DFT results

Au2MgS2 (P-1) by r2SCAN+rVV10 => ρ_calc 7.45 g/cm3, energy above the lowest-energy combination of other phases 49 meV/atom, atomization energy per atom 3.79 eV atom⁻¹
BInS3 (P2_1/c) by r2SCAN+rVV10 => ρ_calc 3.57 g/cm3, energy above the lowest-energy combination of other phases 257 meV/atom, atomization energy per atom 4.00 eV atom⁻¹
beta-indium monoselenide (P6_3/mmc) by r2SCAN+rVV10 => ρ_calc 5.44 g/cm3, energy above the lowest-energy combination of other phases -41 meV/atom, atomization energy per atom 3.33 eV atom⁻¹; vs experiment: density 5.55 g/cm³ (hexagonal)
As2CaLa2Te (P3m1) by r2SCAN+rVV10 => ρ_calc 5.43 g/cm3, energy above the lowest-energy combination of other phases 48 meV/atom, atomization energy per atom 5.03 eV atom⁻¹
BaFe2GeSe6 (P4/ncc) by r²SCAN => ρ_calc 4.44 g/cm3, energy above the lowest-energy combination of other phases 36 meV/atom, atomization energy per atom 3.82 eV atom⁻¹
In2IrO5 (P2/m) by r²SCAN => ρ_calc 7.90 g/cm3, energy above the lowest-energy combination of other phases 141 meV/atom, atomization energy per atom 4.64 eV atom⁻¹, density of states at the Fermi energy 0.07 per eV per atom
O7Ta2W (C2/m) by r2SCAN+rVV10 => ρ_calc 8.10 g/cm3, energy above the lowest-energy combination of other phases 87 meV/atom, atomization energy per atom 7.25 eV atom⁻¹, density of states at the Fermi energy 0.13 per eV per atom
Fe2MgNiSc4 (I4/mmm) by r²SCAN => ρ_calc 4.34 g/cm3, energy above the lowest-energy combination of other phases 198 meV/atom, atomization energy per atom 3.98 eV atom⁻¹, density of states at the Fermi energy 0.63 per eV per atom
LaAu3Zn5 (Pnma) by r²SCAN => ρ_calc 10.66 g/cm3, energy above the lowest-energy combination of other phases 3 meV/atom, density of states at the Fermi energy 0.42 per eV per atom
In2PdSe6Si (P-1) by r2SCAN+rVV10 => ρ_calc 5.33 g/cm3, atomization energy per atom 3.62 eV atom⁻¹
Sc2Te5W (P1) by r2SCAN+rVV10 => ρ_calc 6.64 g/cm3, energy above the lowest-energy combination of other phases 26 meV/atom, atomization energy per atom 4.59 eV atom⁻¹, density of states at the Fermi energy 0.14 per eV per atom
Ga2GeNi3 (Pnma) by r²SCAN => ρ_calc 8.16 g/cm3, energy above the lowest-energy combination of other phases 21 meV/atom, atomization energy per atom 4.26 eV atom⁻¹, density of states at the Fermi energy 0.42 per eV per atom
CP2Sr2Y2 (P4/nmm) by r2SCAN+rVV10 => ρ_calc 3.57 g/cm3, energy above the lowest-energy combination of other phases 37 meV/atom, atomization energy per atom 5.02 eV atom⁻¹, density of states at the Fermi energy 0.24 per eV per atom
CrGa3La (Pm-3m) by SCAN => ρ_calc 6.50 g/cm3, density of states at the Fermi energy 0.39 per eV per atom
AgGa4P3Se2 (P2) by r2SCAN+rVV10 => ρ_calc 4.88 g/cm3, energy above the lowest-energy combination of other phases 19 meV/atom, atomization energy per atom 3.63 eV atom⁻¹
Y3CuO5 (Pbam) by r²SCAN => ρ_calc 5.22 g/cm3, energy above the lowest-energy combination of other phases 119 meV/atom, atomization energy per atom 6.58 eV atom⁻¹